DFT results

tetragonal AsF2OSbSr2Ti2 (space group I4mm)
functional: DFT (r2SCAN)
net magnetic moment: 0.00 μB/atom

tetragonal In4La3Si (space group I4/mcm)
functional: DFT (r2SCAN)
electrons per atom (filled shells, La 5d): 2.2
band centre from the Fermi level (filled shells, La 5d): -1.65 eV
electrons per atom (filled shells, La 4f): 0.1
band centre from the Fermi level (filled shells, La 4f): -1.02 eV
electrons per atom (filled shells, In 5s): 1.1
band centre from the Fermi level (filled shells, In 5s): -5.20 eV